| Formula | System | Theory | Remark | Energy of the heaped or upright form relative to the flat-lying form [eV] |
|---|---|---|---|---|
| SiO₂(101)-supported Ag_6 (α-cristobalite phase, 2.4 –OSiMe3 and 2.4 –OH per nm² of surface) | no reaction with the surface | HSE06+D3(BJ)//r²SCAN+rVV10 | the same calculation in r2SCAN+rVV10 missed its lab check; may include a change of the surface itself; an atom lies within the surface; a lower flat form between the capping groups may have been missed; the flat form isn't level | -0.57 |
| Re_6/β-Si₃N₄(10-10), NH₂ density 4.5 nm⁻², NH density 4.5 nm⁻² | no reaction with the surface | rev-vdW-DF2 | the same calculation in r2SCAN+rVV10 missed its lab check; may include a change of the surface itself | -4.41 |